DFT (r2SCAN) gives BaPbSc4O8 in Pm an avg. NN distance at the Sc site (4 neighbors) of 1.986 Å.
DFT (PBEsol) predicts that monoclinic AgScSe$_{4}$Zn$_{2}$ in Pm has an avg. NN distance at the Sc site (4 neighbors) of 2.571 Å.